When the (101) surface of Pd2CuHg (P4/mmm) is calculated with r²SCAN, the work function is 4.55 eV.

When the (10-2) surface of Y3Rh2Sb3 (P21/m) is calculated with r²SCAN, the work function is 3.24 eV.